DFT results

Within harmonic transition-state theory on RPBE//rev-vdW-DF2, the reaction Zn(Me-amd)(C2H5)* → Zn(Me-amd)* + C2H5* on Ru(0001) (Me-amd: N,N'-dimethylacetamidinate) (remark: no saddle, as the path falls straight to the products; a reactant or product has no intact minimum) is found to have a log10 of the reverse reaction rate per site in s⁻¹ at unit coverages and 300 °C of 6.0. Within harmonic transition-state theory on RPBE//rev-vdW-DF2, SiBrCH₃* dissociation to CH₃* + SiBr* on Si-terminated TiSi₂ (C54) (111) (remark: a lower minimum than the products' lies just after the saddle) is found to have a log10 of the reverse reaction rate per site in s⁻¹ at unit coverages and 300 °C of 5.5. Within harmonic transition-state theory on RPBE//rev-vdW-DF2, SiBr₂I₂* → SiBrI₂* + Br* on Si-terminated TiSi(210) (b < c < a) (remark: an earlier saddle may be higher; it probably has a faster way to split; the saddle is mainly another motion than the bond's breaking) is found to have a log10 of the reverse reaction rate per site in s⁻¹ at unit coverages and 300 °C of 3.0 and a log₁₀ of the surface reaction probability per collision from the gas phase at 300 °C of -0.7. the reaction CHCHC* → CHC* + CH* on Si-terminated PtSi(011) (axes b < a < c) was studied in harmonic transition-state theory on r2SCAN+rVV10//rev-vdW-DF2 (remark: the same calculation in rev-vdW-DF2 missed its lab check on barriers; the surface itself rearranges), where its log10 of the reverse reaction rate per site in s⁻¹ at unit coverages and 300 °C equals 0.3. iodine transfer from SiCl₃I* to the Sc/Si-terminated ScSi(010) surface (c < a < b axis convention) to give SiCl₃* and I* was studied in harmonic transition-state theory on rev-vdW-DF2 (remark: this method missed its lab check on barriers; the program warned about an electronic state; it probably has a faster way to split; no saddle, as the path falls straight to the products; a reactant or product has no intact minimum), where its log10 of the reverse reaction rate per site in s⁻¹ at unit coverages and 300 °C equals 2.7. Within harmonic transition-state theory on rev-vdW-DF2, the dissociation of SiI₃N(C(CH₃)(NCH₃))(CH₃)* into SiI₂N(C(CH₃)(NCH₃))(CH₃)* and I* on Co/Si-terminated CoSi(100) (remark: this method missed its lab check on barriers; the saddle is mainly another motion than the bond's breaking) is found to have a log10 of the reverse reaction rate per site in s⁻¹ at unit coverages and 300 °C of -3.7 and a log₁₀ of the surface reaction probability per collision from the gas phase at 300 °C of 0.0. Within harmonic transition-state theory on optB88-vdW//rev-vdW-DF2, the reaction SiH3F* → SiH2F* + H* on Si-terminated hexagonal MoSi2(10-11) (remark: the same calculation in rev-vdW-DF2 missed its lab check on barriers; the surface itself rearranges; a pose with a barely broken bond is lower; the saddle is mainly another motion than the bond's breaking) is found to have a log10 of the reverse reaction rate per site in s⁻¹ at unit coverages and 300 °C of 4.7. Within harmonic transition-state theory on RPBE//rev-vdW-DF2, dissociation of adsorbed HCN into CH* and N* on Si-terminated CoSi₂(111) (remark: the surface itself rearranges) is found to have a log10 of the reverse reaction rate per site in s⁻¹ at unit coverages and 300 °C of 10.0. the reaction TiF₄* + AlCl₂* → AlCl₂F* + TiF₃* on the Al-terminated Al₃Ti(110) surface was studied in harmonic transition-state theory on r2SCAN+rVV10//rev-vdW-DF2 (remark: the same calculation in rev-vdW-DF2 missed its lab check on barriers; may include the slab's own magnetism), where its log10 of the reverse reaction rate per site in s⁻¹ at unit coverages and 300 °C equals 9.9. the surface reaction Mo(NH₃)F₃(ads) → MoF₃(ads) + NH₃(ads) on Mo/N-terminated β-Mo₂N(001) was studied in harmonic transition-state theory on rev-vdW-DF2 (remark: this method missed its lab check on barriers; the program warned about an electronic state), where its log10 of the reverse reaction rate per site in s⁻¹ at unit coverages and 300 °C equals 3.7. cleavage of hydrogen from surface-bound CH₃CH, with CH₃C and H both staying adsorbed, on tetragonal WSi₂(112) terminated by silicon was studied in harmonic transition-state theory on r2SCAN+rVV10//rev-vdW-DF2 (remark: the same calculation in rev-vdW-DF2 missed its lab check on barriers), where its log10 of the reverse reaction rate per site in s⁻¹ at unit coverages and 300 °C equals 2.6. Within harmonic transition-state theory on r2SCAN+rVV10//rev-vdW-DF2, Ti(CH₃)Cl₃* + H* → TiCl₃* + CH₄* on γ-TiAl(110) (Al termination) (remark: the same calculation in rev-vdW-DF2 missed its lab check on barriers; the energy of spin polarization is rev-vdW-DF2's; a much lower path may exist; the slab's lower magnetic state isn't used) is found to have a log10 of the reverse reaction rate per site in s⁻¹ at unit coverages and 300 °C of 0.6.